Simulation summary

BaRh3Al2 intermetallic in #191 | SevenNet-0 (machine-learned potential) (remark: without LO-TO splitting) | highest Γ-point phonon frequency 350 cm⁻¹